Crystal; Space group; Case; Functional; N(E) within ~0.4 eV of E_F [states/eV per atom]
ordered Hf0.5Zr0.5Au; P4mm, No. 99; neutral O interstitial, periodic cell with 32 atoms; TM; 0.490
SrPd6Si4; P-6m2, No. 187; Pt dopant on a Pd site (12-fold site), 1/18 substitution; r²SCAN; 0.353